Computed values

Compound, Symmetry, Case, Functional, Remark, Result, experimental value
rhombohedral GaCu2RuSc4, R-3m, -, r²SCAN, -, density of states within about 0.4 eV of the Fermi level 0.551 states/eV per atom, -
chalcopyrite CuGaSe2, I-42d, -, r²SCAN, -, hole mass (harmonic mean over directions) 0.211 m_e, hole mass = 1.2 m_e
PrCuO3, R-3c, -, PBEsol, -, formation energy -2.1 eV/atom, -
MnCoN2, P-4m2, 2 + 2 superlattice, r²SCAN, -, theoretical band gap 0.0 eV, -
tetragonal cobalt digermanide, I4/mcm, -, r²SCAN, -, volume 14 Å³/atom, -
monoclinic MgSrO4, C2, -, WC, -, theoretical band gap 2.9 eV, -
monoclinic FeAlAgCuS4, P2, superlattice with a 2 + 2 repeat, LDA, not the ground state; doubtful: it includes the strain energy of another functional's geometry, formation energy -0.6 eV/atom, -
orthorhombic V4TaZr, Pmma, superlattice with a 2 + 2 repeat, HSE06, -, volume 16 Å³/atom, -
Mn2Co2Pt2AlGa, Pmn21, 2 + 2 superlattice, PET-OMat-S (machine-learned potential), -, formation energy -0.5 eV/atom, -
InCl, Fm-3m, -, HISS, -, electron effective mass 0.31 m_e, -
Ca2Pd2Al2SiGe, Pm, 2 + 2 superlattice, r²SCAN, -, mean distance from Ge to its 6 nearest neighbours 2.721 Å; mean distance from Si to its 6 nearest neighbours 2.638 Å, -
orthorhombic Cu2Ag, Cmcm, -, MACE-MPA-0 (machine-learned potential), -, volume 14 Å³/atom, -
tetragonal SnHg2GeAs2P2, P-4, superlattice with a 2 + 2 repeat, LDA, doubtful: it includes the strain energy of another functional's geometry, formation energy 0.0 eV/atom, -
Mg2ScN, R-3m, -, LDA, doubtful: it includes the strain energy of another functional's geometry, formation energy -0.5 eV/atom, -
Mg2Sn2SbPAs2, P1, 1 + 1 superlattice, HSE06, -, electron effective mass 0.11 m_e, -
Sb2S2Te, -, "sheet, two layers, turned 180°, S over S", r²SCAN+D3(BJ), -, theoretical band gap 1.1 eV, -